Computed values

KPt2Se3 [R-3m]; perturbation theory (r²SCAN); electronic permittivity, as AMSET was given it 9.1